compound; space group; functional; E_form [eV/atom]
orthorhombic AgSbSn; Amm2; DFT (PBEsol); 0.06